Simulation summary

Task: estimate the r²SCAN result for the (013) facet of Au₂In₂Sr (space group Pnma).
Answer: work function 3.62 eV

Task: estimate the r²SCAN result for the (11-22) facet of Au₃CaLi₂ (space group P6₃/mmc).
Answer: specific surface energy 0.84 J/m²

Q: What does r²SCAN give for Al₂Ga₄O₉ (space group P-3c1)?
A: The atomic volume is 9.3 Å³ per atom.

Task: estimate the r²SCAN+rVV10 result for GeInSe (space group R-3m).
Answer: calculated E_gap 0.40 eV

Q: What does HSEsol give for Be₂CuGaTe₄ (space group I-42m)?
A: The atomic volume is 24.2 Å³ per atom.

Task: estimate the r²SCANh result for antiperovskite BiNSr₃.
Answer: atomic volume 28.4 Å³ per atom

Q: What does r²SCAN+rVV10 give for Gd2PI2 (space group P-3m1)?
A: The ΔEf is -1.73 eV/atom.

Q: What does r²SCAN give for RaNb2O6 (space group P21/c)?
A: The ΔEf is -3.08 eV/atom.

Q: What does r²SCAN give for the (210) facet of Be₃Co₄Ti (space group P4/mmm) (ISPIN = 1)?
A: The specific surface energy is 3.07 J/m².

Task: estimate the the study of a defect (r²SCAN, along one configuration coordinate) result for Pd substituting for Ag in Ag₂AsCuO₄ (space group P1).
Answer: Huang-Rhys factor of the defect 5.0 and room-temperature spectral width of the acceptor emission 0.27 eV

Q: What does the study of adsorption in HSE06+D4 (starting from r²SCAN's structures) give for the (110) facet of As₇BiGa₈ (space group F-43m) (remark: on one of two sides that nearly tie)?
A: The E_ads(O) from HSE06+D4 is 1.04 eV, the E_ads(S) from HSE06+D4 is -0.22 eV and the HSE06-D4 adsorption energy of O relative to that of S is 1.267 eV.

Task: estimate the r²SCAN result for the (10-11) facet of O₆UV₂ (space group P-31m).
Answer: work function 4.41 eV

Task: estimate the r²SCAN result for the (100) facet of Hf₃O₁₂Pb₄Ti (space group Pm).
Answer: specific surface energy 1.00 J/m²

Task: estimate the GGA-PBEsol result for As₃Sc₄Se (space group Cmmm).
Answer: net magnetic moment μ 0.00 μB/atom

Task: estimate the the study of a defect (r²SCAN, against HSE06's band edges) result for interstitial Cl in GeSiO4 (space group P3121).
Answer: defect formation energy for a midgap Fermi level, minimized over the allowed atomic chemical potentials 3.72 eV and E_f(Cl_i) at EF = E_VBM + Eg/2 with μ_Cl at its elemental value 2.52 eV

Q: What does r²SCAN give for AsBi₃Te₆ (space group R3m)?
A: The crystal density is 7.03 g/cm³, the energy above the convex hull of competing phases is 25 meV atom⁻¹ and the cohesive energy per atom is 2.51 eV/atom.

Task: estimate the r²SCAN+rVV10 result for the (21-31) facet of h-AsRuZr.
Answer: specific surface energy 2.05 J/m²

Task: estimate the r²SCAN, against HSE06's band edges result for an Al interstitial in BaO₁₁Ti₅ (space group P2₁/c).
Answer: distance of the deepest charge transition level from the closer band edge 0.59 eV

When S2Ti (P-3m1) is measured, the formation enthalpy is -1.406 eV/atom (hexagonal, 298 K).
Task: estimate the r²SCAN result for S₂Ti (space group P-3m1).
Answer: ΔEf -1.50 eV/atom

Q: What does r²SCAN give for the (001) facet of BaIn₂PdSn (space group I4mm) (remark: on the Ba side of (001), with the saddle 0.02 eV below the gas)?
A: The dissociative adsorption barrier of gas-phase H₂O (r2SCAN) is 0.00 eV.

Task: estimate the r²SCAN+rVV10 result for the (001) facet of Ag₂Ga₂STe₃ (space group C2).
Answer: specific surface energy 0.46 J/m²

Q: What does r²SCAN give for the (102) facet of O₆Sc₂Sr₃ (space group I4/mmm)?
A: The specific surface energy is 1.01 J/m².

Q: What does r²SCAN give for the (001) facet of CeOS₂Sn (space group P4/nmm)?
A: The specific surface energy is 0.16 J/m².

Q: What does scattering in proportion to the density of states in r²SCAN with spin-orbit coupling give for CdSiTe₄Tl₂ (space group I-42m) (temperature: 300, doping: 20)?
A: The Seebeck coefficient α with DOS-proportional scattering at an n-type carrier density of 10²⁰ cm⁻³ and 300 K is -82 uV/K and the p-type Seebeck coefficient S (10²⁰ cm⁻³, 300 K, DOS-proportional scattering) is 59 uV/K.